Calculated properties

lead monoxide (Pnma), 2D sheet, 2 ML | r2SCAN+rVV10 | direction-averaged hole mass mh (harmonic mean): 2.474 m_e
Ba3SrSeTe3 (Amm2) | HSE06 hybrid DFT | direction-averaged hole mass mh (harmonic mean): 0.408 m_e | energy of mixing ΔE_mix (reference states: Ba4SeTe3 and Sr4SeTe3, both in space group Cmmm): 12.68 meV/atom
In3Ga3Al2P2As6 (C2) | GGA-PBEsol | direction-averaged hole mass mh (harmonic mean): 0.110 m_e | energy of mixing ΔE_mix (reference states: In3AlPAs3 and Ga3AlPAs3, both in space group Pmm2): 5.775 meV/atom
Al8As3PSb4 (C2) | HSE06 hybrid DFT | direction-averaged hole mass mh (harmonic mean): 0.286 m_e | energy of mixing ΔE_mix (reference states: Al2AsSb and Al2PSb, both in space group I-42d): 1.377 meV/atom